Simulation summary

| Crystal | Symmetry | Theory | Result |
|---|---|---|---|
| Cs4AuBr2Cl | P2/m | r2SCAN+SOC | valence-band spin-splitting energy 0.00 meV; valence-band linear Rashba/Dresselhaus spin-splitting coefficient 0.00 eV Å; conduction-band spin splitting Δ_c 0.00 meV; CB spin-splitting coefficient α 0.00 eV Å |
| Ba3OSb4 | P2_1/c | r2SCAN+SOC | valence-band spin-splitting energy 0.00 meV; valence-band linear Rashba/Dresselhaus spin-splitting coefficient 0.00 eV Å; conduction-band spin splitting Δ_c 0.00 meV; CB spin-splitting coefficient α 0.00 eV Å |
| KC2O4N5·2H2O | P1 | r2SCAN+SOC | valence-band spin-splitting energy 0.00 meV; conduction-band spin splitting Δ_c 1 meV |
| SrSnBr4 | P2/m | r2SCAN+SOC | valence-band spin-splitting energy 0.00 meV; valence-band linear Rashba/Dresselhaus spin-splitting coefficient 0.00 eV Å; conduction-band spin splitting Δ_c 0.00 meV; CB spin-splitting coefficient α 0.00 eV Å |
| Br2Cl2K2Pd | Pmm2 | r2SCAN+SOC | valence-band spin-splitting energy 33 meV; valence-band linear Rashba/Dresselhaus spin-splitting coefficient 0.13 eV Å; conduction-band spin splitting Δ_c 0.00 meV |
| BiS4Tl2Y | P2/m | r2SCAN+SOC | valence-band spin-splitting energy 0.00 meV; valence-band linear Rashba/Dresselhaus spin-splitting coefficient 0.00 eV Å; conduction-band spin splitting Δ_c 0.00 meV; CB spin-splitting coefficient α 0.00 eV Å |
| C15H17N5O | P-1 | r2SCAN+SOC | valence-band spin-splitting energy 0.00 meV; valence-band linear Rashba/Dresselhaus spin-splitting coefficient 0.00 eV Å; conduction-band spin splitting Δ_c 0.00 meV; CB spin-splitting coefficient α 0.00 eV Å |
| Cd3F10Tl4 | I4/mmm | r2SCAN+SOC | valence-band spin-splitting energy 0.00 meV; valence-band linear Rashba/Dresselhaus spin-splitting coefficient 0.00 eV Å; conduction-band spin splitting Δ_c 0.00 meV; CB spin-splitting coefficient α 0.00 eV Å |
| ClCsLi2Te | I4mm | r2SCAN+SOC | valence-band spin-splitting energy 0.00 meV; conduction-band spin splitting Δ_c 0.00 meV |
| Ba11Ta6S26 | P1 | r2SCAN+SOC | valence-band spin-splitting energy 0.00 meV; valence-band linear Rashba/Dresselhaus spin-splitting coefficient 0.05 eV Å; conduction-band spin splitting Δ_c 0.00 meV; CB spin-splitting coefficient α 0.15 eV Å |
| CdGeI4 | C2/m | r2SCAN+SOC | valence-band spin-splitting energy 0.00 meV; valence-band linear Rashba/Dresselhaus spin-splitting coefficient 0.00 eV Å; conduction-band spin splitting Δ_c 0.00 meV; CB spin-splitting coefficient α 0.00 eV Å |
| calcium indium sulfide | P4_122 | r2SCAN+SOC | valence-band spin-splitting energy 0.00 meV; conduction-band spin splitting Δ_c 0.00 meV |
| Cs3NaAg2P2 | Pm | r2SCAN+SOC | valence-band spin-splitting energy 18 meV; conduction-band spin splitting Δ_c 0.00 meV; CB spin-splitting coefficient α 0.10 eV Å |
| Cl7Hg3Rb | C2/m | r2SCAN+SOC | valence-band spin-splitting energy 0.00 meV; valence-band linear Rashba/Dresselhaus spin-splitting coefficient 0.00 eV Å; conduction-band spin splitting Δ_c 0.00 meV; CB spin-splitting coefficient α 0.00 eV Å |
| GaO6ScZn3 | R3m | r2SCAN+SOC | valence-band spin-splitting energy 0.00 meV; conduction-band spin splitting Δ_c 0.00 meV |
| Sr3CaBi2O9 | P-1 | r2SCAN+SOC | valence-band spin-splitting energy 0.00 meV; valence-band linear Rashba/Dresselhaus spin-splitting coefficient 0.00 eV Å; conduction-band spin splitting Δ_c 0.00 meV; CB spin-splitting coefficient α 0.00 eV Å |